Simulation summary

## Ag on the Al site at the Σ3 (111)[1-10] symmetric tilt grain boundary of CsCl-type NiAl, 1.76 solute atoms/nm²
r2SCAN meta-GGA results
shortest Ag-Ni contact: 2.69 Å
shortest Ag-Al contact: 2.89 Å
q_Bader(Ag solute): -0.34 e
additional expansion perpendicular to the boundary plane vs. the clean boundary: 0.02 Å